First-principles data

isolated Pd adatom on an unsupported 1T-SnSe2 monolayer
functional: r2SCAN+rVV10
remark: the adatom has sunk in, nearly as a split interstitial; not checked against measurements
binding energy of the free neutral atom to the sheet (positive if bound): 3.93 eV

an adatom of In on free-standing monolayer 1T-ZrSe2
functional: HSE06
remark: depends on the cell's size; not checked against measurements
binding energy of the free neutral atom to the sheet (positive if bound): 2.10 eV

substrate-free 1L 2H-WSe2 with one Te adatom
functional: HSE06
remark: not checked against measurements
binding energy of the free neutral atom to the sheet (positive if bound): 0.57 eV